First-principles data

transition-state theory on HSE06-D3(BJ)//r2SCAN+rVV10 run on a-Al2O3 (F coverage: 7.2 nm⁻²), reaction Ru(dmbd)(CO)3 → Ru(dmbd)(CO)2* + CO (Ru(dmbd)(CO)3 = tricarbonyl(2,3-dimethylbutadiene)ruthenium), at a gas pressure of 10 Pa, in a 1.11 nm² simulation cell (remark: r2SCAN+rVV10 missed its lab check on sticking probabilities; one patch of a glass that a learned potential made; the slab has a lower form) finished: Arrhenius activation energy of the reaction from the adsorbed state at 250 °C = 1.56 eV, decadic logarithm of the rate coefficient in s⁻¹ for reaction out of the adsorbed state at 250 °C = -1.3, common logarithm of the rate coefficient for the reverse process (per second) at 250 °C = 10.3, log10 of the reactive sticking probability at 250 °C = -9.0
transition-state theory on rev-vdW-DF2//r2SCAN+rVV10 run on bare Mo(110), reaction MoO2Cl2 → MoO2Cl2* (between the inhibitors) at a full inhibitor layer of CF3C2H4SH (bound by CF3C2H4SH → C3H4SF3* + ½ H2; 5.9 per nm²), less one molecule per cell,, 1.54 nm² cell, gas at 10 Pa (remark: not checked against measurements; from a constrained structure, not a true saddle; the reference layer relaxed to a lower form; the top may be a constrained point on the way into the layer; with estimated vibrations) finished: Arrhenius activation energy of the reaction from the adsorbed state at 400 °C = 0.79 eV, decadic logarithm of the rate coefficient in s⁻¹ for reaction out of the adsorbed state at 400 °C = 6.2, common logarithm of the rate coefficient for the reverse process (per second) at 400 °C = -8.6, log10 of the reactive sticking probability at 400 °C = -8.9
transition-state theory on optB88-vdW//r2SCAN+rVV10 run on bare Cu(111), reaction [C6H6N]* + Si2Cl6 → Cl* + [C6H6N]Si(SiCl3)Cl2 at a full inhibitor layer of aniline (bound by aniline → C6H6N* + ½ H2; 5.4 per nm²), 1.48 nm² cell, gas at 10 Pa (remark: not checked against measurements; a higher saddle may lie on the way; a surface atom is drawn up, over an unknown barrier; an inhibitor lifts off the surface, over an unknown barrier; an unconfirmed saddle; with estimated vibrations) finished: Arrhenius activation energy of the reaction from the adsorbed state at 400 °C = 1.44 eV, decadic logarithm of the rate coefficient in s⁻¹ for reaction out of the adsorbed state at 400 °C = 2.2, common logarithm of the rate coefficient for the reverse process (per second) at 400 °C = 1.4, log10 of the reactive sticking probability at 400 °C = -12.0
transition-state theory on optB88-vdW//r2SCAN+rVV10 run on clean W(110), reaction MoCl5 → MoCl4* + Cl* at a full inhibitor layer of octylphosphonic acid (bound by OctPO3H2 → PC8H18O3* + ½ H2; 5.4 per nm²), at a gas pressure of 10 Pa, in a 1.48 nm² simulation cell (remark: not checked against measurements; an inhibitor lifts off the surface, over an unknown barrier; each molecule is taken to wait as the bound ion; from a constrained structure, not a true saddle; includes a rearrangement of the surface; the adsorbed precursor is ionized, so this holds only at about one per cell; the inhibitors move aside, over an unknown barrier; the top may be a constrained point on the way into the layer; with estimated vibrations) finished: Arrhenius activation energy of the reaction from the adsorbed state at 400 °C = 2.41 eV, decadic logarithm of the rate coefficient in s⁻¹ for reaction out of the adsorbed state at 400 °C = -6.7
transition-state theory on rev-vdW-DF2//r2SCAN+rVV10 run on a-SiO2 (4.1 Si-CH3/nm²), reaction RuCp2 → Ru(C5H5)* + C5H5* (opening one of the surface's Si-O bonds; RuCp2 = bis(cyclopentadienyl)ruthenium), at a gas pressure of 10 Pa, in a 1.45 nm² simulation cell (remark: this method missed its lab check on sticking probabilities; may include the release of crowding strain; one patch of a glass that a learned potential made; the saddle may be that of another motion; the slab may have a lower form) finished: Arrhenius activation energy of the reaction from the adsorbed state at 250 °C = 4.52 eV, decadic logarithm of the rate coefficient in s⁻¹ for reaction out of the adsorbed state at 250 °C = -31.0, common logarithm of the rate coefficient for the reverse process (per second) at 250 °C = 9.9, log10 of the gross forward rate per site in s⁻¹ at 250 °C, not corrected for the reverse reaction = -39.5
transition-state theory on HSE06-D3(BJ)//r2SCAN+rVV10 run on a-HfO2 (6.7 OH/nm²), reaction HfCl4 → HfCl3* + Cl* at a full inhibitor layer of hexafluoroacetylacetone (enol) (bound by Hhfac + OH* → C5HO2F6* + H2O; 2.5 per nm²), less one molecule per cell,, at a gas pressure of 10 Pa, in a 1.19 nm² simulation cell (remark: not checked against measurements; one patch of a glass that a learned potential made; the reference layer relaxed to a lower form; with estimated vibrations) finished: Arrhenius activation energy of the reaction from the adsorbed state at 250 °C = 0.47 eV, decadic logarithm of the rate coefficient in s⁻¹ for reaction out of the adsorbed state at 250 °C = 7.4, common logarithm of the rate coefficient for the reverse process (per second) at 250 °C = 4.7, log10 of the gross forward rate per site in s⁻¹ at 250 °C, not corrected for the reverse reaction = 4.1
transition-state theory on optB88-vdW//r2SCAN+rVV10 run on clean Ru(0001), reaction C4H7O2* + H2 → nPrCOOH + H* at a full inhibitor layer of butanoic acid (bound by nPrCOOH → C4H7O2* + ½ H2; 6.3 per nm²), at a gas pressure of 10 Pa, in a 1.57 nm² simulation cell (remark: r2SCAN+rVV10 missed its lab check on layers' densities and losses) finished: Arrhenius activation energy of the reaction from the adsorbed state at 250 °C = 0.86 eV, decadic logarithm of the rate coefficient in s⁻¹ for reaction out of the adsorbed state at 250 °C = 4.6, common logarithm of the rate coefficient for the reverse process (per second) at 250 °C = 11.1, −kB d ln k_des/d(1/T) of the gaseous product at 250 °C = 1.17 eV, 250 °C desorption rate constant of the gaseous product, as log10(k/s⁻¹) = 9.1, log10 of the reactive sticking probability at 250 °C = -11.0
transition-state theory on HSE06-D3(BJ)//r2SCAN+rVV10 run on β-Si3N4(0001) with 6.0 OH and 6.0 NH per nm², reaction O-H* + MoCl5 → O-MoCl4* + HCl at a full inhibitor layer of bis(dimethylamino)dimethylsilane (bound by SiMe2(NMe2)2 + H* → SiC4H12N* + C2H7N; 2.0 per nm²), 1.50 nm² cell, gas at 10 Pa (remark: not checked against measurements; the slab has a lower form; with estimated vibrations) finished: Arrhenius activation energy of the reaction from the adsorbed state at 400 °C = 2.04 eV, decadic logarithm of the rate coefficient in s⁻¹ for reaction out of the adsorbed state at 400 °C = -3.1, log10 of the reactive sticking probability at 400 °C = -16.3
transition-state theory on rev-vdW-DF2//r2SCAN+rVV10 run on bare TiN(100), reaction Hf(MeCp)2Me2 → C14H19Hf* + H* (by C-H scission, on the surface's metal atoms; Hf(MeCp)2Me2 = dimethylbis(methylcyclopentadienyl)hafnium), 1.78 nm² cell, gas at 10 Pa (remark: this method missed its lab check on sticking probabilities) finished: Arrhenius activation energy of the reaction from the adsorbed state at 250 °C = 1.36 eV, decadic logarithm of the rate coefficient in s⁻¹ for reaction out of the adsorbed state at 250 °C = -0.8, log10 of the reactive sticking probability at 250 °C = -10.4
transition-state theory on optB88-vdW//r2SCAN+rVV10 run on amorphous RuO2 film on Ru(0001) bearing 3.8 OH/nm² (model of the native oxide on Ru), reaction [C4H11O3P]* + Ru(tmm)(CO)3 → [C4H11O3P]Ru(tmm)(CO)2* + CO (Ru(tmm)(CO)3 = tricarbonyl(trimethylenemethane)ruthenium) at a full inhibitor layer of butylphosphonic acid (bound by BuPO3H2 + OH* → PC4H10O3* + H2O; 3.8 per nm²), less one molecule per cell,, at a gas pressure of 10 Pa, in a 1.57 nm² simulation cell (remark: not checked against measurements; an unconfirmed saddle; its electronic state is in doubt; one patch of a glass that a learned potential made; the reference layer relaxed to a lower form; with estimated vibrations) finished: Arrhenius activation energy of the reaction from the adsorbed state at 250 °C = 1.69 eV, decadic logarithm of the rate coefficient in s⁻¹ for reaction out of the adsorbed state at 250 °C = -3.8, common logarithm of the rate coefficient for the reverse process (per second) at 250 °C = 9.5, log10 of the reactive sticking probability at 250 °C = -15.0
transition-state theory on r2SCAN+rVV10 run on hydroxylated monoclinic ZrO2(-111), with 4.5 bridging OH per nm², reaction Mo(cht)(CO)3 → Mo(cht)(CO)2* + CO (Mo(cht)(CO)3 = tricarbonyl(cycloheptatriene)molybdenum), 1.33 nm² cell, gas at 10 Pa (remark: this method missed its lab check on sticking probabilities; a lower, reacted state exists; includes a rearrangement of the surface; the saddle may be that of another motion; with estimated vibrations) finished: Arrhenius activation energy of the reaction from the adsorbed state at 250 °C = 1.92 eV, log10 of the first-order pre-exponential factor for reaction of the adsorbed species in s⁻¹ at 250 °C = 12.7, decadic logarithm of the rate coefficient in s⁻¹ for reaction out of the adsorbed state at 250 °C = -5.8
transition-state theory on rev-vdW-DF2//r2SCAN+rVV10 run on amorphous MoO3 surface bearing 4.1 OH groups per square nanometer, a model of the native oxide on Mo metal, reaction Ru(EtCp)2 → C14H17Ru* + H* (by C-H scission; Ru(EtCp)2 = bis(ethylcyclopentadienyl)ruthenium) at a full inhibitor layer of butylphosphonic acid (bound by BuPO3H2 + OH* → PC4H10O3* + H2O; 3.4 per nm²), at a gas pressure of 10 Pa, in a 1.46 nm² simulation cell (remark: not checked against measurements; a structure isn't fully relaxed; from a constrained structure, not a true saddle; one patch of a glass that a learned potential made; with estimated vibrations) finished: Arrhenius activation energy of the reaction from the adsorbed state at 250 °C = 2.48 eV, decadic logarithm of the rate coefficient in s⁻¹ for reaction out of the adsorbed state at 250 °C = -10.3, common logarithm of the rate coefficient for the reverse process (per second) at 250 °C = -1.4, log10 of the gross forward rate per site in s⁻¹ at 250 °C, not corrected for the reverse reaction = -19.7